{"compound": "Li4Ag2PbSi", "space_group": "R-3m", "method": "r²SCAN+rVV10, from the Fermi surface", "average plasma frequency ω_p [eV]": 4.47}
{"compound": "NdB4 (neodymium tetraboride)", "space_group": "P4/mbm", "method": "r²SCAN+rVV10, from the Fermi surface", "average plasma frequency ω_p [eV]": 2.99}